Simulation summary

At the r²SCAN+rVV10 level, monoclinic CoIrSi₂ (P2₁) (remark: doubtful: it includes the strain energy of another functional's geometry) shows a formation energy from the elements of -0.53 eV per atom. At the optB88-vdW level, TaNbAs2 (Imm2) shows a formation energy from the elements of -0.52 eV per atom. At the DFT (PBE) level, hexagonal AlC₂Ti₃ (P6₃/mmc) shows a formation energy from the elements of -0.83 eV per atom. At the SCAN level, an isolated sheet of SSeW (remark: doubtful: it includes the strain energy of another functional's geometry) shows a formation energy from the elements of -0.52 eV per atom. According to MACE-MPA-0 (machine-learned potential), orthorhombic BaBr₅ClCs₂Sn (Amm2) has a formation energy from the elements of -1.79 eV per atom. At the r2SCAN meta-GGA level, Co2GeSi (Pmn21) (remark: doubtful: it includes the strain energy of another functional's geometry) shows a formation energy from the elements of -0.25 eV per atom. According to WC, trigonal MoN₄W₂Zr (P3m1) (remark: doubtful: it includes the strain energy of another functional's geometry) has a formation energy from the elements of -0.72 eV per atom. At the DFT (PBE) level, monoclinic O₇ScSi₂Y (C2) shows a formation energy from the elements of -3.15 eV per atom. According to r2SCAN meta-GGA, ZrMoSi4 (P2) has a formation energy from the elements of -0.43 eV per atom. At the DFT-LDA level, monoclinic Cl₃Cs₄P₃ (Cm) (remark: doubtful: it includes the strain energy of another functional's geometry) shows a formation energy from the elements of -1.16 eV per atom. At the PET-MAD-S 1.6 (machine-learned potential) level, rhombohedral C₇Sn (R3) shows a formation energy from the elements of 1.47 eV per atom. At the DFT (PBEsol) level, hexagonal SeV (P6₃/mmc) shows a formation energy from the elements of -0.51 eV per atom. At the DFT (PBEsol) level, monoclinic Al₂Ga₃InSb₆ (Cm) shows a formation energy from the elements of -0.10 eV per atom. At the PET-MAD-S 1.6 (machine-learned potential) level, tetragonal Al₄CaPbTe₈ (P422) shows a formation energy from the elements of -0.75 eV per atom. According to DFT (PBEsol), orthorhombic Ga₂LuPd (Cmmm) (remark: doubtful: it includes the strain energy of another functional's geometry) has a formation energy from the elements of -0.68 eV per atom. At the SCAN level, Y2GaN3 (P3m1) (remark: doubtful: it includes the strain energy of another functional's geometry) shows a formation energy from the elements of -1.23 eV per atom.